[r²SCAN] Sc2HgTl (Fm-3m): Sc–Hg nearest-neighbor distance = 3.06 Å, Sc–Tl nearest-neighbor distance = 3.06 Å
[r²SCAN] HfTaNiP (P21/m): theoretical SOC-corrected band gap = 0.00 eV